First-principles data

| Compound | Space group | Case | Method | Remark | Result | lab value |
|---|---|---|---|---|---|---|
| tetragonal Pb3O4 | No. 135 | -2.4% axial strain in the [110] direction | r²SCAN | - | lattice parameter a 8.816 Å; lattice constant c 6.684 Å; mass density 8.769 g/cm3; average nearest-neighbor distance ⟨d_NN⟩ 2.192 Å; shortest center-to-vertex distance in the Pb coordination polyhedron 2.134 Å; maximum first-shell bond length around lead 2.339 Å | unstrained Pb3O4 (P42/mbc): a = 8.788, c = 6.551 Å; unstrained Pb3O4 (minium, P42/mbc): density 9100 kg/m³ |
| orthorhombic Cu7Ni2 | No. 71 | - | r²SCAN | - | N(E) within ~0.2 eV of E_F 0.627 states/eV per atom | - |
| tetragonal Pt9MnHf2 | No. 123 | - | GGA-PBEsol | without LO-TO splitting | highest-frequency Γ mode without LO–TO splitting 209 cm⁻¹ | - |
| monoclinic ZnRhCa2O6 | No. 12 | under an applied pressure of 10 GPa | GGA-PBEsol | doubtful: two programs disagree under PBEsol | N(E) within ~0.2 eV of E_F 0.482 states/eV per atom; maximum site-projected spin moment 1.110 Bohr magnetons | - |
| tetragonal AlAgSe2 | No. 115 | +3% equibiaxial strain in (001), other strain components zero | r²SCAN | - | median energy of optical excitations 5.635 eV; strain energy per atom 16.22 meV/atom; direction-averaged in-plane stress σ_ip (positive for tension) 3.354 GPa | - |
| tetragonal W7Nb | No. 123 | under an applied pressure of 16 GPa | SevenNet-0 (machine-learned potential) | - | cell volume per atom 15.6 Å³ per atom | - |
| tetragonal AlNa3F6 | No. 139 | under an applied pressure of 10 GPa | DFT-LDA | - | m_e* 0.59 mₑ | - |
| tetragonal Ga2NiCuZr8 | No. 89 | - | HSE | - | computed band-gap energy 0.00 eV | - |